Calculations on a surface O atom (bonded to H and Si, and to Al of the adsorbate; 3.4 Å below the adsorbate-free surface's top heavy atom) beside intact adsorbed AlMeCl2 on trimethylsilylated α-cristobalite SiO<sub>2</sub>(101) (2.4 OSiMe3/nm², 2.4 OH/nm²) (at a coverage of 0.61/nm²) with r2SCAN+rVV10 (remark: one of several forms of this termination) yield a length of the O–H bond of 0.97 angstrom, a length of the O–Si bond of 1.70 angstrom and an O(surface)-Al(adsorbate) bond distance of 1.92 angstrom.
Calculations on an O atom (bonded to H and C; donating an H bond to O) of intact adsorbed HCOOH on HfO<sub>2</sub>(-111) (monoclinic, hydroxylated, 2.3 terminal OH + 2.3 bridging OH + 2.3 H<sub>2</sub>O per nm²) (at a coverage of 0.76/nm²) with r2SCAN+rVV10 (remark: at best metastable, as a reacted form is lower) yield a length of the O–H bond of 1.11 angstrom, a length of the O–C bond of 1.27 angstrom, a H-bond distance between its own H and the accepting O atom of 1.34 angstrom and a height relative to the topmost heavy atom of the surface before adsorption of 1.0 angstrom.
With r2SCAN+rVV10, we obtain for a surface O atom (bonded to H and Zn, and to Ga of the adsorbate; donating an H bond to O; 0.6 Å above the adsorbate-free surface's top heavy atom; one of 2 alike) beside reacted GaEt3 (split into C4H10Ga (on O) and C2H5 (on Zn)) on hydroxyl-covered wurtzite-type ZnO(0001) bearing 5.6 bridge-bonded OH groups per square nanometer (at a coverage of 0.92/nm²) (remark: the slab has an unscreened polarization field; other products may be lower) a length of the O–H bond of 0.97 angstrom, a length of the O–Zn bond of 1.96 angstrom, an O(surface)-Ga(adsorbate) bond distance of 1.93 angstrom and a H-bond distance between its own H and the accepting O atom of 2.16 angstrom.
With r2SCAN+rVV10, we obtain for a surface O atom (bonded to H and In, and to Sn of the adsorbate; donating an H bond to O; 0.2 Å above the adsorbate-free surface's top heavy atom) beside the adsorbed product of the step O-Sn(OMe)3* + H2O → O-Sn(OH)(OMe)2* + MeOH (earlier: Sn(OMe)4 monomer binds at O-H and loses OMe as MeOH) on OH-terminated amorphous InGaZnO<sub>4</sub> (6.9 OH nm⁻²) (at a coverage of 0.86/nm²) (remark: one small patch, and a learned potential made the glass; the surface is metastable, as it has a lower form; the product may have lower forms) a length of the O–H bond of 1.00 angstrom, a length of the O–In bond of 2.24 angstrom, an O(surface)-Sn(adsorbate) bond distance of 2.05 angstrom and a H-bond distance between its own H and the accepting O atom of 1.66 angstrom.
With r2SCAN+rVV10, we obtain for a surface O atom (bonded to H and Ga, and to Al of the adsorbate; level with the adsorbate-free surface's top heavy atom) beside the adsorbed product of the step O-H* + AlMe3 → O-AlMe2* + CH4 on GaAs(110) fully covered with Ga-OH and As-H groups (one OH per top Ga, one H per top As) (at a coverage of 0.74/nm²) (remark: the surface is metastable, as it has a lower form; the product may have lower forms) a length of the O–H bond of 0.96 angstrom, a length of the O–Ga bond of 1.89 angstrom and an O(surface)-Al(adsorbate) bond distance of 1.94 angstrom.